Computed values

compound, space group, system, functional, volume [Å³ per atom]
ordered Ga0.5Al0.5N, "Pmmn, #59", -3% (100) biaxial strain, vdW-DF-C09, 8.6
Al8 Cu2 Rh1 Ti1, "P422, #89", -, r2SCAN+D3(BJ)-ATM, 15.3
Sr2SiO4, P21/m, -, r2SCAN+rVV10, 14.5
cadmium germanium nitride, "I-42d, #122", -, vdW-DF3-opt1, 13.1